DFT results

Crystal & Symmetry & System & Method & Calculated bandgap [eV] & measured \\
\hline
CuZn & Pm-3m & same cell size and shape as AuZn & GGA-PBE & 0.00 & unstrained CuZn (Pm-3m): band gap 0 eV (metallic, no gap) \\